DFT results

We ran r²SCAN on NaSb₃O₈ [#189] and found that its net magnetization is 0.0 μB/atom.
When MgRh2H6 [I4/mmm] (compare: mixture) is calculated with LDA, the LDA equilibrium volume is 8.17 Å^3/atom and the E_f (LDA) is -0.237 eV atom⁻¹.
When KAg3F4 [Pm-3m] is calculated with r²SCAN, the formation energy from the elements is -1.6 eV atom⁻¹.
When MgIn2Se4 [I-42m] is calculated with an optimally tuned hybrid with spin-orbit coupling, the theoretical band gap Eg is 2.4 eV.
When BiAg₂Cs [#141] is calculated with GGA-PBEsol, the V/N is 39 Å^3/atom.
When Hg₃As₂O₆ [#162] is calculated with r²SCAN+rVV10, the formation energy from the elements is -0.9 eV atom⁻¹.
When Ba2BiCoO6 [I4/mmm] is calculated with HSE06, the theoretical lowest direct bandgap is 1.71 eV and the density is 7.58 g/cm³.
When HfZnLu₂O₆ [#73] is calculated with r²SCANh, the theoretical band gap Eg is 4.6 eV.
When MnTiBN [#63] is calculated with r²SCAN, the maximum local magnetic moment is 1.76 μB, the μ0M is 0.00 T, the magnitude of the spin polarization at the Fermi level is 0.0 % and the magnetic energy difference ΔE = E_other − EFM (lowest-energy other order) is -88 meV per magnetic atom.
We ran GGA-PBE on CrS₂ [#13] and found that its net magnetization is 0.0 μB/atom.
When H₆O₁₃CaS₃ [#161] is calculated with r²SCAN+rVV10, the net magnetization is 0.0 μB/atom.
We ran the RPA on formation and cohesion (on PBEsol's orbitals) on Al₃Rh₂La [#63] and found that its ΔEf^RPA is -0.85 eV atom⁻¹.
We ran r²SCAN0 on π-YBO₃ and found that its theoretical band gap Eg is 8.3 eV.
We ran r²SCAN+rVV10 on GaSiCl₃ [#10] and found that its density is 2.48 g/cm³, its decomposition energy (negative if stable) is 87 meV atom⁻¹ and its crystal binding energy relative to isolated atoms is 3.40 eV atom⁻¹.
When NiCrP [#189] is calculated with r²SCAN, the V/N is 12 Å^3/atom.
We ran r²SCAN on HfLi₂N₂ [#166] and found that its theoretical band gap Eg is 1.7 eV.